DFT results

Formula & Symmetry & Case & Functional & Remark & Result \\
\hline
Ti6TaAlC4 & P-6m2 & neutral Ti-on-Ta antisite, 48-atom cell, from the pure elements & r²SCAN & - & formation enthalpy -0.1 eV \\
cubic Ag1 In2 & Fm-3m, #225 & neutral vacant indium site, 24-site supercell & r²SCAN & - & mean outward relaxation of the nearest neighbours around the defect -0.015 Å; displacement d$_{max}$ of the most displaced host atom 0.035 Å \\
CoCu4 & - & (0001) film, about 10 Å thick ({111} on the underlying cubic axes), with Ru for the outermost Cu & GGA-PBEsol & - & electron work function 5.6 eV \\
tetragonal Ir1 Ni2 Rh1 & I-4m2, #119 & (100) surface plane, 7.2 Å thick film & r²SCAN & - & electron work function 5.2 eV \\
monoclinic Au8 Ga3 Sn2 & C2/m, #12 & (100) surface plane, 20.0 Å thick film & BEEF-vdW & - & electron work function 4.7 eV \\
monoclinic ordered MgGeSeS$_{0.5}$Te$_{1.5}$ & Cm, #8 & - & r2SCAN+rVV10 & doubtful: it includes the strain energy of another functional's geometry & formation energy referenced to the Cm phases of Mg$_{2}$Ge$_{2}$Se$_{3}$Te$_{3}$ and Mg$_{2}$Ge$_{2}$S$_{3}$Te$_{3}$ -9.389 meV atom⁻¹ \\
tetragonal Cu1 Ni2 Pt1 Ti8 & I4/mmm, #139 & - & EAM (force field) & - & average volume per atom 16 Å³/atom \\
monoclinic In1 Li1 O6 Si2 & C2/c, #15 & (001) surface plane, 7.6 Å thick film & HSE & - & calculated band gap E$_{g}$ 3.3 eV \\